Calculated properties

Calculations on a sheet of V3SnS8 with r2SCAN yield a work function φ of 5.95 eV.

With LDA, we obtain for a sheet of MnFeSSe (-2.4% uniaxial strain in its plane, at right angles to a shortest lattice vector) (remark: doubtful) a work function φ of 4.63 eV.

With PBEsol, we obtain for a sheet of Pd2SeTe (remark: doubtful) a work function φ of 4.98 eV.

Calculations on a sheet of SnWS4 with PBE yield a work function φ of 5.88 eV.

With PBEsol, we obtain for a sheet of Fe2AsCl (remark: doubtful) a work function φ of 5.27 eV.

Calculations on a sheet of VGe2As (+1% biaxial strain in its plane) with PBE (remark: doubtful) yield a work function φ of 4.41 eV.

Calculations on a sheet of Re3Se5S with LDA (remark: doubtful) yield a work function φ of 4.67 eV.

With WC, we obtain for a sheet of Zn2NF (remark: doubtful) a work function φ of 3.84 eV.

With optB86b-vdW, we obtain for a sheet of CrNbSe4 a work function φ of 5.33 eV.

Calculations on a sheet of HfSeTe with LDA yield a work function φ of 5.03 eV.

Calculations on a sheet of HfSTe with LDA (remark: doubtful) yield a work function φ of 5.07 eV.

Calculations on a sheet of GeBi2Te4 (+6% biaxial strain in its plane) with PBE (remark: doubtful) yield a work function φ of 5.54 eV.